Simulation summary

cubic CuHfRhZr (#216) was studied in r2SCAN meta-GGA, where its volume per atom equals 17.3 A^3/atom.